Calculations on the reaction Si-O + H2 → Si-H + H-O of one molecule with one Si-O bond in Si₄₄O₆₆ model of amorphous SiOₓ with x = 1.5 (at one Si–O bond taken as typical, 1.63 Å long and at 146° to the leaving atom's other bond, attacked Si coordinated to 3 O and 1 Si, leaving O to 2 Si) with transition-state theory on r²SCAN+rVV10 (remark: not checked against measurements; the glass is a bond-switching model; may be several orders of magnitude too high; no tunnelling or back reaction) yield a common logarithm of the rate constant in s⁻¹ at T = 25 °C, given a molecule neighboring the bond of -38.5 and a log₁₀ k_eff (effective rate per bond in s⁻¹, equilibrium with 1 bar gas, 25 °C) of -41.4.
Calculations on outward diffusion of O at the Ir(100) surface (1.7 O atoms/nm², from its most stable site up to 2.15 Å deep to that on the surface) with RPBE + harmonic transition-state theory on rescaled rev-vdW-DF2 geometries and vibrations (remark: the same calculation in rev-vdW-DF2 missed its lab check; the real surface reconstructs, unlike this one) yield a decimal logarithm of the rate constant k in reciprocal seconds at 200 °C of 12.6, a decimal logarithm of the rate constant k in reciprocal seconds at 300 °C of 12.7 and a decimal logarithm of the rate constant k in reciprocal seconds at 400 °C of 12.8.